compound, space group, case, functional, remark, result
EuCo₅P₃(001) surface, Cmcm, -, "PET-MAD, on structures that it relaxed and DFT didn't", "on (001), next to Co and Eu", "activation energy for dissociative chemisorption of N₂(g) (ML potential energies and geometries) 1.18 eV; dissociation barrier of adsorbed N₂ (MLIP, on MLIP-relaxed structures) 2.24 eV; energy of the N₂ dissociation transition state, optimised and evaluated with a machine-learned interatomic potential 1.18 eV"
MnCo10Al9, I4/m, (210) surface, "PET-MAD, on structures that it relaxed and DFT didn't", "on (210), with the saddle 0.08 eV below the gas", activation energy for dissociative chemisorption of N₂(g) (ML potential energies and geometries) 0.00 eV
NbO-type WN(100) surface, -, -, "PET-MAD, on structures that it relaxed and DFT didn't", "on the W2N side of (100), next to W", "activation energy for dissociative chemisorption of N₂(g) (ML potential energies and geometries) 0.73 eV; dissociation barrier of adsorbed N₂ (MLIP, on MLIP-relaxed structures) 1.80 eV; energy of the N₂ dissociation transition state, optimised and evaluated with a machine-learned interatomic potential 0.73 eV; N₂ dissociation final-state energy E_FS (adjacent fragments, ML potential energies and geometries) 0.65 eV"
Ce₇In₃O₂(001) surface, I4/mmm, -, "PET-MAD, on structures that it relaxed and DFT didn't", "on (001), with the saddle 1.46 eV below the gas", activation energy for dissociative chemisorption of N₂(g) (ML potential energies and geometries) 0.00 eV